Simulation summary

At the transition-state theory on rev-vdW-DF2//r2SCAN+rVV10 level, Mo(CO)6 adsorbed on a-HfO2 with 6.7 F/nm² (1.19 nm² supercell, gas pressure 10 Pa) (remark: not checked against measurements; includes a rearrangement of the surface; one patch of a glass that a learned potential made; the slab has a lower form) shows a log10 θ_mol,eq (fractional, non-reactive) at 250 °C of -7.8.
At the transition-state theory on rev-vdW-DF2//r2SCAN+rVV10 level, tricarbonyl(trimethylenemethane)ruthenium adsorbed on a full inhibitor layer of 1,2-ethanedithiol (bound by ethanedithiol → C2H5S2* + ½ H2; 3.4 per nm²), less one molecule per cell, on bare (100) face of TiN (1.78 nm² supercell, gas pressure 10 Pa) (remark: not checked against measurements; the reference layer relaxed to a lower form; with estimated vibrations) shows a log10 θ_mol,eq (fractional, non-reactive) at 250 °C of -8.1.